{"compound": "RbTlS", "space_group": "P3m1", "method": "r2SCAN+rVV10", "volume per atom [Å³ per atom]": 33.3}
{"compound": "ThTe3", "space_group": "P2_1/m, No. 11", "method": "r2SCAN+rVV10", "volume per atom [Å³ per atom]": 35.7}
{"compound": "Ag2InAsTe4", "space_group": "I-4, No. 82", "method": "r2SCAN+rVV10", "volume per atom [Å³ per atom]": 33.4}
{"compound": "Ce3ONS2", "space_group": "C2/m, No. 12", "method": "r²SCAN", "volume per atom [Å³ per atom]": 21.8}
{"compound": "Zr2VMn3", "space_group": "P6_3/mmc, No. 194", "method": "r²SCAN", "volume per atom [Å³ per atom]": 16.6}
{"compound": "Zr4SnSiC2", "space_group": "P-6m2", "method": "r²SCAN", "volume per atom [Å³ per atom]": 17.1}
{"compound": "GdPd5As", "space_group": "P4/mmm", "method": "r²SCAN", "volume per atom [Å³ per atom]": 17.1}
{"compound": "MnAl2I2Br6", "space_group": "C2/m, No. 12", "method": "r2SCAN+U+rVV10", "volume per atom [Å³ per atom]": 33.8}
{"compound": "Y3Ir2Zn", "space_group": "P4/mmm", "method": "r²SCAN", "volume per atom [Å³ per atom]": 20.8}
{"compound": "BaMgAgAs2", "space_group": "I-4m2, No. 119", "method": "r²SCAN", "volume per atom [Å³ per atom]": 24.5}
{"compound": "Hf2Ta4C3P3", "space_group": "C2/c", "method": "r²SCAN", "volume per atom [Å³ per atom]": 13.9}
{"compound": "MgPt2Zn2", "space_group": "P4/mbm, No. 127", "method": "r²SCAN", "volume per atom [Å³ per atom]": 15.3}